Simulation summary

Within r2SCAN, Ga substituting for Pt in Pt2Si (I4/mmm) (3.12% Ga) is found to have a lattice constant a of 3.941 Å, a lattice constant c of 5.987 Å, a mean distance from the doped site to its 10 nearest neighbours of 2.712 Å and a change in volume per atom of 0.296 %.

Pt5PdTe9S3 (Cm) was studied in HSE06+D3(BJ), where its computed band gap equals 0.0 eV.

Within PBEsol+DMFT, V3S4 (C2/m) (remark: not the ground state) is found to have a largest lasting moment of a d shell in the paramagnet of 1.908 μB and a largest instantaneous moment of a d shell of 2.402 μB.

CoAu2CuSn4(11-20) (P3m1) (8.2 Å thick film) was studied in r2SCAN+rVV10 (remark: doubtful: it includes the strain energy of another functional's geometry), where its surface energy equals 1.2 J/m2.

Within r2SCAN, Mg2SnGe2O8 (C2/m) (remark: doubtful) is found to have a hole mass (harmonic mean over directions) of 2.902 m_e.

Within PBEsol, Si substituting for Al (site 4 of 4) in GaAl7As8 (Amm2) (1 in 21) is found to have a computed widest gap near the Fermi level of 1.274 eV and a computed gap between filled and empty levels of 0.000 eV.

Nb8In(100) (I4/mmm) (14.7 Å thick film) was studied in PBEsol, where its computed band gap equals 0.0 eV.

Cu5Zn2Al (I4/mmm) was studied in PBEsol, where its bulk modulus equals 144 GPa.

Within r2SCAN, a Pd_Rh center in EuRhAl4Si2 (P4/mmm) (sublattice concentration 1/4) is found to have a substitution energy of 0.7 eV.

Within rVV10, a neutral S_i center in HfSTe (P2_1/m) (24-atom supercell, referenced to the pure elements) is found to have a defect formation energy of 0.8 eV.

Within LDA, a neutral O_i center in Sc12TiIn3 (P4/mmm) (simulation box of 32 atoms) is found to have a density of states within about 0.4 eV of the Fermi level of 1.364 states/eV per atom.

Within WC, Ti2Pt2GaSb(110) (I-42d) (8.6 Å thick film) (remark: doubtful: it includes the strain energy of another functional's geometry) is found to have a surface energy of 1.9 J/m2.